First-principles data

Compound & Symmetry & Case & Theory & Remark & Result \\
\hline
InGaZnO4 (amorphous, low density, 4.75 g/cm³) & - & O atom (bonded to 1 In, 1 Ga and 1 Zn; 2.85 Å from the defect) at an O vacancy holding one H (charge -1; as H on metal; the missing O was bonded to 1 In, 1 Ga and 1 Zn; nearest metals In at 1.7 Å, Zn at 1.8 Å, Ga at 2.3 Å, In at 3.7 Å and In at 4.2 Å) & LAK on r²SCAN geometries & such values missed their lab check; a learned potential made the glass; metals trap two of the electrons, and in HSE06 such forms are almost never as stable as charge +1 & ¹⁷O quadrupolar coupling constant C_Q 3.64 MHz \\
loss of one Cl atom from adsorbed MoO2Cl to the Mo(321) surface, leaving MoO2* and Cl* & - & - & rev-vdW-DF2 & this method puts whole depositions too far uphill & surface reaction energy ΔE, each adsorbate in its own cell -0.93 eV \\
Si(111) with a single hydrogen atom chemisorbed on each first-layer silicon atom & - & etch step (*Si)SiH(OH)2 + HCl(g) → *SiH + SiHCl(OH)2(g) (HCl breaking the last Si-Si back bond), in-plane cell area of 1.15 nm² & rev-vdW-DF2//r²SCAN+rVV10 & not checked against measurements & adsorption energy E_ads before reaction (negative = exothermic) -0.29 eV; net energy change from isolated reactants to isolated products -0.74 eV; reaction energy before product desorption (relative to isolated reactants) -1.00 eV; energy required to desorb the volatile reaction product 0.26 eV \\
a-SiO2 surface, OH coverage 4.1 nm⁻² & - & etch step (*O)2Si(OH)2 + HCl(g) → (*O)2SiCl(OH) + H2O(g) (HCl replacing OH), initial Si site coordination: 4 O at 1.60/1.63/1.64/1.64 Å, A_cell = 1.45 nm² & r²SCAN+rVV10 & one patch of a glass that a learned potential made; one site of one small amorphous model; the surface is metastable, as it has a lower form & ZPE correction to Ea (from the adsorbed state) 0.09 eV; ΔZPE‡ (separated reactants → TS) 0.14 eV; ZPVE correction to the adsorption energy before reaction 0.05 eV; ZPVE correction to ΔE_rxn (separated products relative to separated reactants) 0.03 eV \\
gaseous WCl4S in the saturated vapor over solid W4Cl16S4 & - & P21/c molecular crystal with 2 formula units in the primitive unit cell & PBE0-D4//rev-vdW-DF2 & the same calculation in rev-vdW-DF2 missed its lab check on differences between like compounds; melting and decomposition are ignored & mole fraction at the temperature giving a vapor pressure of 1 Torr 1 \\
process e⁻ + Hf(SH)4 → Hf(SH)3 + SH⁻ (dissociative attachment, gas phase) & - & - & CCSD(T)//ωB97X-D3(BJ) & not checked against measurements & minimum energy thermochemically required for the reaction at 0 K 1.87 eV \\
HfBe5 & No. 191 & r2SCAN lattice parameters and atomic positions & r²SCAN + SOC + Boltzmann transport with a constant mean free path & the same calculation in r2SCAN missed its lab check & initial slope dρ_H/dB of the ordinary Hall resistivity for B ∥ a at 295 K (negative if electron-like) 5.03 ×10⁻¹⁰ m³/C; RH (ordinary, B → 0, B ∥ c, T = 295 K, negative if electron-like) 6.47 ×10⁻¹⁰ m³/C; direction-averaged initial slope dρ_H/dB of the ordinary Hall resistivity at 295 K (negative if electron-like) 5.51 ×10⁻¹⁰ m³/C \\
amorphous HfO2 surface bearing 6.7 OH groups per nm² & - & reaction [C4H9S]* + Hf(OtBu)4 → OtBu* + [C4H9S]Hf(OtBu)3 (Hf(OtBu)4 = tetrakis(tert-butoxo)hafnium) at a full inhibitor layer of butanethiol (bound by BuSH + OH* → C4H9S* + H2O; 3.3 per nm²), in-plane cell area 1.19 nm², pressure of the gas 10 Pa & transition-state theory on ωB97M-V//r²SCAN+rVV10 & not checked against measurements; crowded by its periodic images; from a constrained structure, not a true saddle; one patch of a glass that a learned potential made; the separated products may be too high; with estimated vibrations & log₁₀ of the net reaction rate per surface site (s⁻¹) at 150 °C, side reactions ignored -12.8; log₁₀ of the net reaction rate per surface site (s⁻¹) at 250 °C, side reactions ignored -11.8; log₁₀ of the net reaction rate per surface site (s⁻¹) at 350 °C, side reactions ignored -11.1 \\
monoclinic Hf0.5Zr0.5O2, space group P21/c, doped with magnesium (3.12% of cation sites) and containing 1.56% compensating oxygen vacancies & - & polar-phase (111) in-plane lattice, ε∥ = -1%, this phase in its lowest-energy epitaxial orientation, single quasirandom Zr16Hf15MgO63 supercell & DFT-LDA & not checked against measurements; the monoclinic phase is strongly distorted & computed electronic band gap (counting any defect levels) 3.92 eV \\
In-Ga-Zn oxide (amorphous, 1:3:6 metal atomic ratio) & - & 11 O atoms (those within 4 Å of the defect) at an O vacancy (charge 0; the missing O was bonded to 2 Ga and 1 Zn; nearest metals Ga at 1.3 Å, Ga at 1.7 Å, Zn at 2.3 Å, Ga at 3.1 Å and Zn at 3.1 Å) & r2SCAN meta-GGA & not checked against measurements; a learned potential made the glass & average defect-induced change in the initial-state O 1s binding energy of the same atoms 0.03 eV \\
gas-phase dissociation GaMe2(NC4H8) → GaMe(NC4H8) + CH3 & - & ligand: pyrrolidino & ωB97M-V//ωB97X-D3(BJ) & not checked against measurements & D_0 3.31 eV \\
β-Si3N4 (0001) facet functionalized with NH2 at 6.0/nm² and NH at 6.0/nm² & - & surface N atom (bonded to Si, and to W of the adsorbate; accepting an H bond from N; level with the adsorbate-free surface's top heavy atom) beside the adsorbed product of the step N-WF5* + NH3 → N-WF4(NH2)* + HF (earlier: WF6 binds at N-H and loses F as HF), adsorbed at an areal density of 0.67/nm² & r²SCAN on r²SCAN+rVV10 geometries & the product may have lower forms & ground-state q_Bader(N) -1.56 e; Bader charge of N with the core hole (hole charge included) -1.29 e \\
[TeOF4(OH)]⁻ anion in water & - & S = 0 state in an octahedral environment & ωB97M-V/SMD//B3LYP-D4 with no outer waters & - & IAO net charge q(Te) 2.95 e; mean IAO charge of the coordinated fluorine atoms -0.61 e; IAO partial charge on the oxo oxygen -1.07 e; OH ligand charge (IAO) -0.44 e; most positive IAO partial charge among the hydrogen atoms 0.425 e \\
TiCl4 + Zn(C2H5)2 → Ti(C2H5)Cl3 + Zn(C2H5)Cl (gas-phase ligand exchange) & - & - & r²SCAN-D4//ωB97X-D3(BJ) & not checked against measurements & enthalpy of reaction at 298 K -11.7 kJ mol⁻¹ \\
Pt in place of one Co atom in the top plane of the ferromagnetic Co(0001) surface & - & - & r²SCAN+rVV10 on rescaled rev-vdW-DF2 geometries & the same calculation in rev-vdW-DF2 missed its lab check on pure metals & E_sub (Pt from Pt(s), Co to FM Co(s)) -0.81 eV; energy of the impurity at this site relative to the same kind of site 4.0 Å deep (negative means more stable here) -0.62 eV \\
bare (0001)-oriented ruthenium surface & - & Mo atom (bonded to 5 C, and to 4 Ru of the surface) of intact adsorbed Mo(C6H6)2, adsorbed at an areal density of 0.99/nm² & r²SCAN ΔSCF on r²SCAN+rVV10 geometries & not checked against measurements; partly dissociated, with a bond stretched by over 18%; at best metastable, as a reacted form is lower; less sure for a transition metal in a compound & Mo 3d5/2 BE shift from Mo with 12 bonded C neighbors in Mo(C6H6)2 vapor (WF of the adsorbate-free surface added) 0.42 eV; Mo 3d5/2 BE shift due to initial-state effects, relative to Mo with bonds to 12 C in Mo(C6H6)2 vapor, with the adsorbate-free surface's WF added 3.30 eV; screening contribution to the Mo 3d5/2 binding energy shift with respect to Mo bound to 12 C in gaseous Mo(C6H6)2, with the work function of the adsorbate-free surface added -2.88 eV \\